Calculated properties

1. short-circuited TiN(111)/Hf0.5Zr0.5O2(001)/TiN(111) capacitor with a polar Pca2_1 film and Ti-terminated electrodes, 8 cation planes thick, ordered alloy, rock-salt TiN strained to fit the film, abrupt single-domain model, polarization counted from cubic fluorite, with Nb in place of all the outermost cations and 1/2 O added for each outermost cation at its top interface, polarized toward the top interface: r²SCAN+rVV10 (remark: the same calculation in HSE06 missed its lab check) n-type Schottky barrier with polarisation pointing away from the interface 0.98 eV, n-type Schottky barrier with polarisation pointing towards the interface 1.33 eV, Φp (P pointing away from the interface) 3.64 eV, p-type Schottky barrier with polarisation pointing towards the interface 3.28 eV
2. a shorted capacitor of polar (Pca21) Hf0.5Zr0.5O2 (001) between Mo(110) electrodes, 8 cation planes thick, ordered alloy, bcc Mo strained to fit the film, abrupt single-domain model, polarization counted from cubic fluorite, with Pt in place of the metal of the electrode's first plane at its top interface, polarized away from the top interface: TASK on r²SCAN+rVV10 geometries (remark: the same calculation in HSE06 missed its lab check; an electrode reconstructed) n-type Schottky barrier with polarisation pointing away from the interface 2.59 eV, n-type Schottky barrier with polarisation pointing towards the interface 1.80 eV, Φp (P pointing away from the interface) 2.71 eV, p-type Schottky barrier with polarisation pointing towards the interface 3.50 eV